Calculated properties

When V2MnIr2Ru [I4mm, no. 107] is calculated with AM05 (remark: doubtful: it includes the strain energy of another functional's geometry), the energy of mixing from V2MnRu3 and V2MnIr3 in the P4/mmm structure is -4.468 meV/atom.
When V4Mn2Ir5Ru [I4/mmm, no. 139] is calculated with PET-OMat-S (machine-learned potential) (remark: doubtful: the cell and its end members may not have kept one structure), the energy of mixing from V2MnRu3 and V2MnIr3 in the P4/mmm structure is -2.005 meV/atom.